DFT results

crystal; space group; system; theory; total magnetic moment per atom [Bohr magnetons per atom]
Fe7CoNi6; P4/mmm; +2.4% uniaxial strain along [001], other dimensions held; PBEsol; 1.6